Task: estimate the r²SCAN result for RuCuSn4 (space group I4/mcm).
Answer: field gradient Vzz (Ru) 1.33 ×10²¹ V/m², field gradient's asymmetry (Ru) 0.00, quadrupole coupling size (Ru) 14.7 MHz, highest NQR line (Ru) 4.42 MHz, field gradient Vzz (Cu) -5.33 ×10²¹ V/m² and field gradient's asymmetry (Cu) 0.00

Q: What does r²SCAN give for tetragonal SnAl7Sr2 (space group #115)?
A: The field gradient Vzz (Sr) is 1.48 ×10²¹ V/m², the field gradient's asymmetry (Sr) is 0.58, the quadrupole coupling size (Sr) is 10.9 MHz, the highest NQR line (Sr) is 1.77 MHz, the field gradient Vzz (Sn) is -12.0 ×10²¹ V/m² and the field gradient's asymmetry (Sn) is 0.00.